SrCaCuO2Cl2 in I4mm
functional: r2SCAN+U
energy above hull: 7 meV/atom
density: 4.12 g/cm³

Ag3RhBr2F6 in No. 12
functional: r2SCAN
mean Bader charge (Ag): 0.78 e
mean Bader charge (Rh): 1.96 e
mean Bader charge (Br): -0.30 e
mean Bader charge (F): -0.62 e